Computed values

r²SCAN+rVV10 gives the cesium gold chloride CsAuCl₄ (space group C2/c, No. 15) an atomic volume of 30.1 Å3/atom.